First-principles data

| Formula | Space group | Case | Functional | Remark | Result | experiment |
|---|---|---|---|---|---|---|
| AlNbO4 | P2 | - | GGA-PBEsol | - | isotropic shear modulus μ (Hill approximation) 10.53 GPa; isotropic Young's modulus in the Voigt–Reuss–Hill (VRH) scheme 19.62 GPa; Poisson's ratio (Hill) -0.068 | - |
| cattierite (cobalt disulphide) | - | - | r²SCAN | - | average DOS within approximately ±0.4 eV of the Fermi level 0.321 states/eV per atom; spin polarisation in the vicinity of the Fermi level 99.97 %; largest atomic spin magnetic moment 1.049 μB | ordered moment = 0.9 μB (pyrite type, for Co, neutron diffraction and NMR) |
| Mg2C | Fm-3m | Se substituting for Mg, 1 in 32 | r²SCAN | - | computed max. energy gap near EF 0.854 eV; computed energy of the lowest unoccupied state relative to the highest occupied state 0.854 eV | - |
| orthorhombic ordered Cs2PbCl2I1.5Br0.5 | No. 38 | - | LAK | doubtful: it includes the strain energy of another functional's geometry | mixing energy relative to Cs2PbCl2Br2 and Cs2PbCl2I2 in the I4/mmm structure 2.190 meV/atom | - |
| rhombohedral InBiSe2 | No. 160 | (11-20)-oriented surface, 6.3 Å film | HLE17 | - | ionization potential 5.55 eV | - |
| monoclinic ordered In0.375Ga0.625P | No. 8 | neutral Ga(i) defect, 48-atom cell, from the pure elements | r²SCAN | - | defect formation enthalpy ΔHf 3.61 eV | - |
| trigonal ordered In0.75Al0.25As | No. 156 | (11-20)-oriented surface, 4.2 Å film | HSE | - | surface energy γ 0.43 J/m2 | - |
| CsMgZn3P3 | Pmm2 | - | GGA-PBEsol | - | computed electronic band gap 0.44 eV | - |
| tetragonal SnSi5C6 | No. 115 | neutral V(C) defect (site 2 of 3), 48-atom cell | r²SCAN | - | average outward movement of the atoms coordinating the defect site 0.037 Å; maximum displacement of a host atom from its unrelaxed position 0.056 Å | - |
| Y2Rh5P2 | P4/mmm | - | rev-vdW-DF2 | - | average DOS within approximately ±0.4 eV of the Fermi level 0.480 states/eV per atom | - |
| rhombohedral TiMoC2 | No. 166 | - | r²SCAN | - | unit-cell parameter a 3.055 Å; c 15.15 Å; density 6.828 g/cm³; average nearest-neighbor distance 2.164 Å; shortest nearest-neighbor distance 2.159 Å | - |
| tetragonal Nb6NiCu | No. 139 | neutral V(Ni) defect, 32-atom cell, from the pure elements | MACE-MPA-0 (machine-learned potential) | - | defect formation enthalpy ΔHf 2.19 eV | - |
| tetragonal Pb4GeTe5 | No. 79 | - | GGA-PBEsol | - | lowest ω_opt(Γ) (< 0 if imaginary) 31.00 1/cm | - |
| Ga4Al4P7As | R3m | Si substituting for Al (site 4 of 4), 1 in 12 | r2SCAN+D3(BJ)-ATM | - | computed max. energy gap near EF 1.150 eV; computed energy of the lowest unoccupied state relative to the highest occupied state 0.000 eV | - |
| rhombohedral Sb4Te3 | No. 166 | (11-20)-oriented surface, 8.6 Å film | r²SCAN | - | electron affinity χ 4.44 eV | - |
| monoclinic Cu2GeO3 | No. 9 | - | MACE-MPA-0 (machine-learned potential) | - | incompressibility 66 GPa | - |
| trigonal Sc2Se | No. 164 | neutral V(Sc) defect, 27-atom cell, Se-rich | r2SCAN+SOC | doubtful: it includes the strain energy of another functional's geometry | defect formation enthalpy ΔHf 0.12 eV | - |
| rhombohedral HfTi6Sn4 | No. 166 | (10-11)-oriented surface, 4.8 Å film | HSE | doubtful: it includes the strain energy of another functional's geometry | surface energy γ 1.57 J/m2 | - |
| trigonal ordered In0.5Ga0.5Se | No. 156 | 2D form, 3 layers | r2SCAN+D3(BJ) | - | average nearest-neighbor distance 2.555 Å; thickness between the outermost atoms 21.58 Å; average layer spacing d_avg 8.257 Å | - |
| La2Pd3ZnGe4 | C222 | - | r2SCAN+SOC | - | average DOS within approximately ±0.4 eV of the Fermi level 0.390 states/eV per atom | - |
| rhombohedral Ca3RuO6 | No. 148 | F(O) defect (site 2 of 2), 1 in 24 | HSE | - | computed energy of the lowest unoccupied state relative to the highest occupied state 1.134 eV; total magnetic moment per cell 9 μB; largest atomic spin magnetic moment 1.699 μB | - |
| Sc2Si3 | Fdd2 | (100) surface, 4.5 Å film | SevenNet-0 (machine-learned potential) | - | surface energy γ 1.09 J/m2 | - |
| monoclinic Y2ZnSn | No. 11 | (100)-oriented surface, 11.2 Å film | r²SCAN | - | average DOS within approximately ±0.2 eV of the Fermi level 0.961 states/eV per atom | - |
| tetragonal TiCu2Al | No. 99 | - | r²SCAN | - | unit-cell parameter a 3.056 Å; c 17.51 Å | - |